DFT results

We ran r²SCAN on cubic ZrCu₂Zn [#216] and found that its shortest Cu–Cu distance is 2.67 Å and its NN Zr–Zn separation is 2.67 Å.
When monoclinic Li₂UNb₃N₆ [#12] is calculated with r²SCAN, the NN Nb–N separation is 2.11 Å, the NN Li–N separation is 2.21 Å and the NN U–N separation is 2.22 Å.
We ran r²SCAN on Ti2SbS [R3m] and found that its NN Ti–S separation is 2.41 Å and its NN Ti–Sb separation is 2.82 Å.
We ran r2SCAN+U on tetragonal Mg₃₀NiVO₃₂ [#123] and found that its NN Mg–O separation is 2.06 Å, its NN Ni–O separation is 2.11 Å and its NN V–O separation is 2.14 Å.
We ran r2SCAN+rVV10 on CeSc2I6 [C2/m] and found that its NN Sc–I separation is 2.90 Å and its NN Ce–I separation is 3.21 Å.
When Cu5InGe [P4/mmm] is calculated with r²SCAN, the NN Cu–Ge separation is 2.41 Å, the shortest Cu–Cu distance is 2.67 Å and the NN Cu–In separation is 2.67 Å.
We ran r²SCAN on orthorhombic Al₂(SeO₄)₃ [#60] and found that its NN Se–O separation is 1.62 Å and its NN Al–O separation is 1.88 Å.
We ran r²SCAN on monoclinic Ag₂NiCr₂S₆ [#12] and found that its NN Ni–S separation is 2.27 Å, its NN Cr–S separation is 2.36 Å and its NN Ag–S separation is 2.37 Å.
We ran r²SCAN on rhombohedral Sc₈P₃Te₃S [#166] and found that its NN Sc–P separation is 2.58 Å, its NN Sc–S separation is 2.64 Å and its NN Sc–Te separation is 2.94 Å.
We ran r²SCAN on cubic AgCo₂Te₄ [#227] and found that its NN Co–Te separation is 2.57 Å and its NN Ag–Te separation is 2.70 Å.
When tetragonal Ca₂LaInN [#123] is calculated with r2SCAN+rVV10, the NN Ca–N separation is 2.48 Å, the NN La–N separation is 2.52 Å and the NN La–In separation is 3.51 Å.
We ran r²SCAN on orthorhombic Ni₁₄PtCu [#38] and found that its shortest Ni–Ni distance is 2.44 Å and its NN Pt–Cu separation is 2.49 Å.
We ran r²SCAN on tetragonal YbPdAuSi₂ [#119] and found that its shortest Si–Si distance is 2.30 Å, its NN Au–Si separation is 2.50 Å, its NN Pd–Si separation is 2.50 Å and its NN Yb–Si separation is 3.19 Å.
When orthorhombic Ba₂Sb [#62] is calculated with r2SCAN+rVV10, the NN Ba–Sb separation is 3.56 Å.
We ran r²SCAN on monoclinic Na₂Ca₃Si₃O₁₀ [#15] and found that its NN Si–O separation is 1.61 Å, its NN Ca–O separation is 2.30 Å and its NN Na–O separation is 2.32 Å.
When monoclinic PtAl₃ [#11] is calculated with r²SCAN, the NN Pt–Al separation is 2.54 Å.
We ran r²SCAN on Au14SnAs [Amm2] and found that its NN Au–As separation is 2.89 Å, its shortest Au–Au distance is 2.91 Å and its NN Au–Sn separation is 2.92 Å.
We ran r²SCAN on Pt2Cu3 [C2/m] and found that its NN Pt–Cu separation is 2.58 Å.
When TlPaBr6 [R-3] is calculated with r2SCAN+rVV10, the NN Pa–Br separation is 2.71 Å and the NN Tl–Br separation is 3.28 Å.
When orthorhombic Y₂HfN₃ [#71] is calculated with r²SCAN, the NN Hf–N separation is 2.27 Å and the NN Y–N separation is 2.38 Å.
We ran r2SCAN+rVV10 on triclinic C₁₀H₁₄MnN₈O₂ [#2] and found that its NN C–H separation is 1.09 Å, its NN C–N separation is 1.17 Å, its NN C–O separation is 1.25 Å and its NN Mn–N separation is 2.17 Å.
When monoclinic VO₂F [#9] is calculated with r²SCAN, the NN V–O separation is 1.60 Å and the NN V–F separation is 1.85 Å.
We ran r²SCAN on hexagonal Mo₂Ni₃P [#194] and found that its NN Ni–P separation is 2.29 Å and its NN Mo–Ni separation is 2.67 Å.
When SrCaCu4Al2 [P-6m2] is calculated with r²SCAN, the NN Cu–Al separation is 2.47 Å, the NN Ca–Cu separation is 2.85 Å and the NN Sr–Cu separation is 3.04 Å.
We ran r2SCAN+rVV10 on orthorhombic LaTeCl [#62] and found that its NN La–Cl separation is 3.00 Å and its NN La–Te separation is 3.31 Å.
We ran r2SCAN+rVV10 on hexagonal FrAs₄O₆I [#191] and found that its NN As–O separation is 1.81 Å, its NN Fr–O separation is 3.33 Å and its NN As–I separation is 3.63 Å.
When tetragonal Fr₄PuO₅ [#79] is calculated with r2SCAN+rVV10, the NN Pu–O separation is 1.99 Å and the NN Fr–O separation is 2.96 Å.
When tetragonal BaMgBr₄ [#88] is calculated with r2SCAN+rVV10, the NN Mg–Br separation is 2.51 Å and the NN Ba–Br separation is 3.28 Å.
When monoclinic Rb₂RhCl₄F₂ [#12] is calculated with r2SCAN+rVV10, the NN Rh–F separation is 1.92 Å, the NN Rh–Cl separation is 2.32 Å and the NN Rb–F separation is 2.86 Å.
When hexagonal Zr₄AuC₂S [#187] is calculated with r²SCAN, the NN Zr–C separation is 2.32 Å, the NN Zr–S separation is 2.67 Å and the NN Zr–Au separation is 2.96 Å.
When tetragonal CoIr₅Al₄ [#123] is calculated with r²SCAN, the NN Ir–Al separation is 2.54 Å and the NN Co–Ir separation is 2.60 Å.
We ran r2SCAN+U on orthorhombic MgMn₂O(PO₄)₂ [#62] and found that its NN P–O separation is 1.50 Å, its NN Mn–O separation is 1.87 Å and its NN Mg–O separation is 2.02 Å.